Computed values

Within r2SCAN, interstitial Ga near the interface of amorphous Al2O3 on amorphous InGa3Zn2O8 (1.3 Å into the amorphous InGa3Zn2O8 from interface 1, bonded to 4 O at charge +3, bonded to 1 Ga + 3 O at charge +1) (remark: one site in one model; one charge is only metastable; includes a wider rearrangement of the stack; the defect moves or rebonds away from this site; not converged with the cell's size; an unsure charge correction; the same calculation in HSE06 missed its lab check) is found to have an ε(+3/+2) − E_VBM, a-InGa₃Zn₂O₈ of 3.55 eV and an ε(+3/+1) − E_VBM, a-InGa₃Zn₂O₈ of 2.49 eV. Within HISS, Sn on Ga's site near the interface of amorphous HfO2 on amorphous InGa3Zn2O8 (0.4 Å into the amorphous InGa3Zn2O8 from interface 2, at a site bonded to 4 O) (remark: one site in one model; the glass itself may hold the carrier; not converged with the cell's size; the same calculation in HSE06 missed its lab check) is found to have an ε(+1/-1) − E_VBM, a-InGa₃Zn₂O₈ of 3.80 eV.